Computed values

[WC] Na2HgSI (P4/mmm) (remark: doubtful: the cell and its end members may not have kept one structure): energy of mixing ΔE_mix (reference states: Na3SI and Hg3SI, both in space group Pm-3m) = -61.89 meV/atom